{"compound": "Ag2MnZrS4", "space_group": "Pm", "system": "element: Mn", "method": "PBEsol+U+V", "mean U by linear response [eV]": 6.07, "mean V to the ligands by linear response [eV]": 0.36, "d share of the valence-band top by PBEsol+U+V [%]": 26}
{"compound": "SrCrO3", "space_group": "P4/mmm", "system": "element: Cr", "method": "PBEsol+U+V", "mean U by linear response [eV]": 7.33, "mean V to the ligands by linear response [eV]": 1.61, "d share of the valence-band top by PBEsol+U+V [%]": 0.0}